First-principles data

Within DFT-LDA, Sr3W2O9 (No. 167) is found to have a calculated smallest direct gap of 3.344 eV.

monoclinic AlNbO4 (C2/m) (+2.4% uniaxial strain along [100], other dimensions held) was studied in MACE-MPA-0 (machine-learned potential), where its energy relative to the unstrained cell equals 5.320 meV/atom and its uniaxial stress, positive in tension equals 5.634 GPa.

Cu2WS2Se2 (No. 42) (under uniaxial strain of +1.6% in the [010] direction) was studied in PBE+D3(BJ), where its calculated smallest direct gap equals 1.321 eV.

ordered NiGe0.25Si0.75 (No. 6) was studied in SCAN, where its density of states within about 0.2 eV of the Fermi level equals 0.239 states/eV per atom.

Within DFT (PBE), MgCuO2 (Cm) is found to have a density of 4.138 g/cm³, a mean distance to the nearest neighbour of 1.965 Å, a lattice constant a of 10.42 Å, a lattice constant b of 6.533 Å, a lattice constant c of 7.679 Å and a β of the conventional cell of 132.6 °.

KScF4 (I-4m2) was studied in DFT-LDA, where its hole mass (harmonic mean over directions) equals 3.463 m_e.

Within PET-OMat-S (machine-learned potential), TiWNS (No. 187) is found to have a shear modulus (Hill average) of 47.58 GPa, a Young's modulus (Hill average) of 130.0 GPa, an elastic constant C11 of 199.5 GPa, an elastic constant C12 of 103.6 GPa, an elastic constant C13 of 181.4 GPa and an elastic constant C33 of 299.4 GPa.

Within MACE-MPA-0 (machine-learned potential), CdB2CGe (No. 46) (at p = 9 GPa) is found to have a volume of 12.8 Å³/atom.